First-principles data

We ran PBEsol on ordered Ga0.5Al0.5N [P3m1, #156] (at 3 GPa) and found that its relative volume variation is -1.473 %.